| formula | symmetry | method | remark | result |
|---|---|---|---|---|
| TiNiRhGa | I-4m2, tetragonal | DFT (r2SCAN) | metallic, and in good metals electrons carry most of the heat | bulk over shear modulus 2.77; longitudinal sound speed 5.81 km/s; transverse sound speed 2.87 km/s; mean sound speed 3.22 km/s; Debye temperature 405 K; minimum lattice thermal conductivity 1.1 W/(m K) |
| Ni<sub>3</sub>PtSi<sub>4</sub> | P2<sub>1</sub>/m, monoclinic | DFT (r2SCAN) | - | resistivity times mean free path along worst axis 22.8 ×10⁻¹⁶ Ω m² |